Computed values

Q: What does r²SCAN give for Ta2Zr2C3 in C2/m, #12?
A: The volume per atom is 13.7 Å³/atom.

Task: estimate the HSE result for PbRuLa3 in Pm-3m, #221.
Answer: density of states N(E) averaged over approximately EF ± 0.2 eV 0.394 states/eV per atom

Task: estimate the HSE result for Co2Ta in Fd-3m, #227 (under 6 GPa).
Answer: magnetization M 0.70 μ_B/atom

Q: What does MS-PBEl give for Ir2PuSi2 in P4/nmm, #129 (+2.25% [110] uniaxial strain) (remark: not the ground state)?
A: The magnetization M is 0.99 μ_B/atom.